Formula	Space group	Theory	Volume per atom [Å^3/atom]
InGaTeO6	P-31c	HSEsol	11
N1 Sn1 Th1	P4/nmm	DFT-r2SCAN	23
Co1 Mn3 V4	R-3m	DFT-r2SCAN	12
Ge20 Si11 Sn1	I-42m	DFT-r2SCAN	22
MgZnGa2Al2Te2Se6	Cmm2	r2SCAN+rVV10	26
Cs1 O6 Pa1 Te1	Imma	DFT-r2SCAN	18
Cd4 O14 Sb1 Ta3	R-3m	DFT-HSE06	13
As1 Cu1 Te1	Pnma	DFT-r2SCAN	25
Al1 Ge1 Te1	P6_3mc	vdW-DF3-opt2	28
Sr15AcBiCr15O64	P1	DFT-r2SCAN	14
K1 Nb2 P1 S2	P6_3/mmc	DFT-r2SCAN	19
Cd1 Li2 Se4 Si1	Pmn2_1	r2SCAN+rVV10	24